Calculated properties

1. SrSiN$_{2}$ (P2$_{1}$/c, monoclinic), substitutional C on the N site ($\mathrm{C_{N}}$), lattice site 4e (0.28, 0.73, 0.12), growth environment where the defect forms most readily: r2SCAN with HSE06 band edges defect formation energy of the +1 charge state for E$_{F}$ at the valence band edge 1.11 eV, defect formation energy of the 0 charge state for E$_{F}$ at the valence band edge 1.65 eV, defect formation energy of the -1 charge state for E$_{F}$ at the valence band edge 3.19 eV
2. Ga(SO$_{4}$)F (C2/c, monoclinic), (001) surface, outermost layer half a plane of Ga, subsurface O: DFT-r2SCAN Ga surface-atom displacement along the outward normal, referenced to the slab center -1.65 Å